Simulation summary

Within PBEsol, HfVSe3Te (space group Cm) is found to have a magnetic moment per atom of 0.21 Bohr magnetons per atom.
Within r²SCAN, the (112̄0) surface plane of CoPt (space group R3m) (film thickness 5.3 Å) is found to have a magnetic moment per atom of 1.17 Bohr magnetons per atom.
The (10-10) surface of Mg6MnGa2 (space group P-62m) (13.9 Å film) was studied in vdW-DF-cx (remark: not the ground state), where its magnetic moment per atom equals 0.38 Bohr magnetons per atom.
A film, in (010) orientation, of Ag₃MnF₇ (approximately 11 Å thick, indexed in the ordered unit cell, with Cu on the outermost Ag sites) was studied in PBEsol, where its magnetic moment per atom equals 0.27 Bohr magnetons per atom.
Ba3NiO4 (space group R-3c) was studied in PBEsol, where its magnetic moment per atom equals 0.25 Bohr magnetons per atom.
Cs₂LiCrBr₆ (space group P3̄m1) was studied in HSE12s, where its magnetic moment per atom equals 0.30 Bohr magnetons per atom.
Within HSE06, the (112̄0) surface plane of FrCrSe₂ (space group R3̄m) (film thickness 5.8 Å) is found to have a magnetic moment per atom of 0.75 Bohr magnetons per atom.
Within PBEsol, a film, in (101) orientation, of Fe₂Co₂Pd (approximately 11 Å thick, indexed in the ordered unit cell, with Mn on the outermost Co sites) is found to have a magnetic moment per atom of 2.05 Bohr magnetons per atom.
A film, in (110) orientation, of Fe₄IrAl₅ (thickness: approx. 8 Å) was studied in LDA, where its magnetic moment per atom equals 0.53 Bohr magnetons per atom.
The (001) surface plane of NiAu (space group P4/nmm) (film thickness 20.8 Å) was studied in optPBE-vdW, where its magnetic moment per atom equals 0.23 Bohr magnetons per atom.
Within PBEsol, the (110) surface plane of Pd₅Ni (space group P4/mmm) (film thickness 7.7 Å) is found to have a magnetic moment per atom of 0.37 Bohr magnetons per atom.
The (100) surface of Co3NiSiGe (space group Pmn21) (5.5 Å film) was studied in SOGGA, where its magnetic moment per atom equals 0.41 Bohr magnetons per atom.